crystal & space group & case & theory & remark & defect formation enthalpy ΔH$_f$ [eV] \\
\hline
Cd$_2$STe & #122 & neutral tellurium on the sulfur site (Te$_{\mathrm{S}}$), 40-atom cell, from the pure elements & r²SCAN & - & 0.6 \\
CdZnGeO$_4$ & #63 & neutral zinc on the cadmium site (Zn$_{\mathrm{Cd}}$), 28-atom cell, from the pure elements & LDA & doubtful: it includes the strain energy of another functional's geometry & -0.1 \\
K3NaP2O6F2 & P-3m1 & neutral Na-on-K antisite (6-fold site), 42-atom cell, from the pure elements & r²SCAN & - & 0.5 \\
In$_4$Ga$_2$As$_3$Sb$_3$ & #6 & neutral arsenic vacancy (V$_{\mathrm{As}}$) (site 3 of 3), 24-atom cell, from the pure elements & GGA-PBEsol & - & 2.2 \\
RbHgBiBr$_6$ & #149 & neutral interstitial argon (Ar$_{\mathrm{i}}$), 27-atom cell, from the pure elements & SevenNet-0 (machine-learned potential) & - & -0.1 \\
Sr$_2$Au$_4$AgGa$_3$ & #21 & neutral silver on the gallium site (Ag$_{\mathrm{Ga}}$) (4-fold site), 30-atom cell, from the pure elements & r2SCAN+SOC & doubtful: it includes the strain energy of another functional's geometry & 0.3 \\
Hf$_5$Co$_2$Au & #140 & neutral native hafnium interstitial (Hf$_{\mathrm{i}}$), 32-atom cell, from the pure elements & r²SCAN & doubtful & 2.8 \\
PtSe & P42/m & neutral Pt vacancy (site 1 of 3), 32-atom cell, Pt-rich & HSE & doubtful: it includes the strain energy of another functional's geometry & 2.8 \\
CaTcF$_6$ & #225 & neutral calcium vacancy (V$_{\mathrm{Ca}}$), 32-atom cell, from the pure elements & rev-vdW-DF2 & doubtful: it includes the strain energy of another functional's geometry & 7.5 \\
Ti$_2$MoNi$_9$ & #123 & neutral nickel on the titanium site (Ni$_{\mathrm{Ti}}$), 48-atom cell, from the pure elements & LDA & doubtful: it includes the strain energy of another functional's geometry & 1.0 \\
CsK$_3$Au$_2$Sb$_2$ & #6 & neutral gold on the cesium site (Au$_{\mathrm{Cs}}$), 32-atom cell, from the pure elements & HSE & doubtful: it includes the strain energy of another functional's geometry & 0.9 \\
Hf$_6$PtSn & #200 & neutral tin on the platinum site (Sn$_{\mathrm{Pt}}$), 32-atom cell, from the pure elements & SCAN+rVV10 & doubtful: it includes the strain energy of another functional's geometry & 0.7 \\
Ag2AuSn & P4/mmm & neutral Sn vacancy, 32-atom cell, from the pure elements & PET-OMat-S (machine-learned potential) & - & 0.7 \\
Mg$_3$Y$_3$CuZnGa & #143 & neutral yttrium vacancy (V$_{\mathrm{Y}}$), 27-atom cell, from the pure elements & GGA-PBEsol & - & 2.9 \\
RhPO$_5$ & #15 & neutral rhodium vacancy (V$_{\mathrm{Rh}}$), 28-atom cell, from the pure elements & r²SCAN & - & 8.1 \\
Sc2Pd2Ga & Immm & neutral Pd vacancy, 30-atom cell, from the pure elements & GGA-PBEsol & - & 2.2 \\
Sn$_5$GeSi$_4$ & #8 & neutral germanium on the silicon site (Ge$_{\mathrm{Si}}$) (next to 4 Sn), 30-atom cell, from the pure elements & GGA-PBEsol & - & -0.2 \\
SrTaIr$_2$Al & #119 & neutral iridium vacancy (V$_{\mathrm{Ir}}$), 25-atom cell, from the pure elements & LDA & doubtful: it includes the strain energy of another functional's geometry & 3.3 \\
AuBa2N2 & No. 2 & neutral Ba vacancy defect, 30-atom simulation cell, with respect to the elemental phases & r²SCAN & - & 2.9 \\
ZrTaMo14 & Cmmm & neutral Mo vacancy (site 1 of 6), 32-atom cell, from the pure elements & PET-OMAD-S (machine-learned potential) & - & 3.5 \\
BiRu2AlO6 & R3 & neutral Ru vacancy (site 2 of 2), 40-atom cell, from the pure elements & r2SCAN-L & doubtful: it includes the strain energy of another functional's geometry & -1.5 \\
Ti2VC2 & C2/m & neutral C vacancy (next to 5 Ti and 1 V), 30-atom cell, from the pure elements & r²SCAN & - & 2.3 \\
Mn5FeCo6 & Cmmm & neutral Co vacancy (next to 2 Fe and 6 Mn), 36-atom cell, from the pure elements & r2SCAN+rVV10 & doubtful: it includes the strain energy of another functional's geometry & 2.7 \\
NaBa$_3$Ru$_2$O$_9$ & #164 & neutral interstitial carbon (C$_{\mathrm{i}}$), 30-atom cell, from the pure elements & GGA-PBEsol & - & 1.4 \\
Ga$_7$P$_2$As$_4$Sb & #8 & neutral phosphorus on the gallium site (P$_{\mathrm{Ga}}$) (site 7 of 7), 42-atom cell, from the pure elements & rMS-RPBEl & doubtful: it includes the strain energy of another functional's geometry & 2.7 \\
CrAl$_8$ & #139 & neutral chromium on the aluminum site (Cr$_{\mathrm{Al}}$) (next to 11 Al and 1 Cr), 27-atom cell, Cr-rich & HSE & doubtful: it includes the strain energy of another functional's geometry & -0.1 \\
Cu$_8$Sb & #139 & neutral interstitial boron (B$_{\mathrm{i}}$), 27-atom cell, Cu-rich & GGA-PBEsol & - & 1.5 \\
Ga$_4$N$_3$As & #6 & neutral gallium vacancy (V$_{\mathrm{Ga}}$) (site 2 of 4), 32-atom cell, from the pure elements & GGA-PBEsol & - & 2.3 \\
CrHfCN & #156 & neutral hafnium vacancy (V$_{\mathrm{Hf}}$) (next to 6 N), 48-atom cell, from the pure elements & GGA-PBEsol & - & 4.7 \\
MgPtPdAg & Pmmm & neutral Mg vacancy, 32-atom cell, from the pure elements & LDA & doubtful: it includes the strain energy of another functional's geometry & 4.0 \\
Zr$_3$Pd$_2$Zn$_7$ & #12 & neutral zirconium vacancy (V$_{\mathrm{Zr}}$) (20-fold site), 36-atom cell, from the pure elements & HSE & doubtful: it includes the strain energy of another functional's geometry & 3.8 \\
Al6As5Sb & R3 & neutral Al vacancy (site 4 of 4), 48-atom cell, from the pure elements & LDA & doubtful: it includes the strain energy of another functional's geometry & 4.3 \\